r²SCAN+rVV10 gives the band of the umbrella of SiH3 bonded to Si (one mode per cell) at the reacting site after the step SiH3Cl(g) → SiH3* + Cl* (at two bonded surface atoms (bare Si and bare Si)) on otherwise hydrogen-covered silicon (110) face (cell covering 1.3 square nanometres) (remark: not checked against measurements; this method's intensities are noisy on Si and Ge, and weak ones by twofold or more; the product may have lower forms) a per-cell infrared absorption intensity for light polarized normal to the surface of 94 km/mol.